First-principles data

| crystal | space group | functional | average DOS within approximately ±0.4 eV of the Fermi level [states/eV per atom] |
|---|---|---|---|
| BaGaP2O8 | C2/m | r2SCAN+SOC | 0.683 |